Simulation summary

Crystal & Space group & System & Theory & Result & experiment \\
\hline
AlNi4PdP & P4/mmm & - & DFT (r2SCAN) & volume 11.9 Å³/atom & - \\
CuPt-ordered AlGaAs2 & - & +1.5% biaxial strain in the (0001) plane, other dimensions held & GW (G0W0@HSE06) & calculated band gap 1.78 eV & - \\
Al4FeTi3 & P4/mmm & - & hybrid DFT (HSE06) & volume 14.8 Å³/atom & - \\
AlGaSe3 & Cc & on the lattice of GaAlS3 & DFT (PBEsol) & highest zone-centre vibration of the computed cell 426.8 cm⁻¹ & - \\
Sr2AsBr & R-3m & - & PBE0 & calculated band gap 2.71 eV & - \\
gold & - & - & DFT (PBEsol) & density of states within about 0.2 eV of the Fermi level 0.284 states/eV per atom; mean Fermi velocity 13.37 10⁵ m/s; Drude plasma energy (mean over directions) 8.923 eV; resistivity times mean free path, ρλ (mean over directions) 8.373 10⁻¹⁶ Ω m² & plasma energy 8.83 eV (optical constants) \\
In4Cu3Ti & P4/mmm & - & hybrid DFT (HSE06) & lowest optical phonon at the zone centre (negative if imaginary) 59.94 cm⁻¹ & - \\
Al2In3As5 & R3m & at 4 GPa & DFT-LDA & calculated smallest direct gap 0.496 eV & - \\
InPt5Ge & P4/mmm & - & TM & density of states within about 0.2 eV of the Fermi level 0.454 states/eV per atom & - \\
L21 SnCuRh2 & - & - & HSEsol+SOC & density of states within about 0.2 eV of the Fermi level 0.287 states/eV per atom; mean Fermi velocity 7.045 10⁵ m/s & - \\
TiAg2BeS4 & I-42m & - & PET-OMat-S (machine-learned potential) & lowest optical phonon at the zone centre (negative if imaginary) 50.94 cm⁻¹ & - \\
Nb2RuAl3 & P63/mmc & - & MACE-MPA-0 (machine-learned potential) & volume 15.9 Å³/atom & - \\